Calculated properties

At the SCAN level, hexagonal ScKSiO4 in P63 shows a hole effective mass (harmonic mean over directions) of 2.750 m0.

At the optB88-vdW level, Pb4S2SeTe in P2/m (remark: doubtful) shows a hole effective mass (harmonic mean over directions) of 0.139 m0.

According to DFT-PBEsol, orthorhombic ordered Hf0.5Ti0.5Si0.5Ge0.5O4 in Imm2 has a hole effective mass (harmonic mean over directions) of 1.686 m0.

At the DFT-PBEsol level, tetragonal ordered Cd0.5Zn0.5Te in P-4m2 (under biaxial strain of -1.2% in the (110) plane) shows a hole effective mass (harmonic mean over directions) of 0.156 m0, an energy difference ΔE with respect to the unstrained lattice of 1.482 meV atom⁻¹ and a mean biaxial stress (tension positive) of -0.646 GPa.

According to rev-vdW-DF2, trigonal ordered MoS0.25Se1.75 in P3m1 has a hole effective mass (harmonic mean over directions) of 1.208 m0.

At the vdW-DF-C09 level, hexagonal yttrium trichloride (YCl3) in P63/m (under 2 GPa pressure) (remark: doubtful) shows a hole effective mass (harmonic mean over directions) of 2.109 m0.

At the DFT-PBE level, orthorhombic ordered W0.25Mo0.75Te2 in Imm2 (remark: doubtful) shows a hole effective mass (harmonic mean over directions) of 1.294 m0.

At the DFT-PBE level, Rb2S3 in Cmc21 (on the lattice of K2S3) (remark: doubtful) shows a hole effective mass (harmonic mean over directions) of 2.263 m0.